When In5YN6 (P31m) is calculated with SCAN (remark: doubtful), the hole effective mass mh* harmonically averaged over directions is 0.379 mₑ.